formula & symmetry & functional & m_h* (harmonic average over directions) [m0] & G_Hill [GPa] & Young's modulus E in the Hill approximation [GPa] & C11 [GPa] & C12 [GPa] \\
\hline
MgZnSe2 & P3m1 & PBEsol & 0.334 & 19.15 & 51.48 & 82.49 & 43.39 \\